Simulation summary

clean Cu(111) vs. SiOCH modelled as methylated a-SiO2 with 2.8 Si-CH3/nm² and 1.4 OH/nm², initial uptake of RuO4 after the inhibitor (dimethylamino)trimethylsilane (100 Pa; a layer with a one-molecule gap in each cell wherever it stays, which leaves SiOCH with none), precursor pressure of 10 Pa / transition-state theory on optB88-vdW//r2SCAN+rVV10 (no better than guessing on published processes) (remark: r2SCAN+rVV10 missed its lab check on sticking probabilities; first steps on ideal surfaces, not a film's selectivity; one patch of a glass that a learned potential made; the slab may have a lower form; this approach missed its lab check on selectivity; uptake on Cu(111) may be too high; uptake on SiOCH may be too low) / log10 of the uptake rate ratio of Cu(111) to SiOCH at 150 °C: 12.0 / log10 of the uptake rate ratio of Cu(111) to SiOCH at 250 °C: 10.5 / log10 of the uptake rate ratio of Cu(111) to SiOCH at 350 °C: 9.5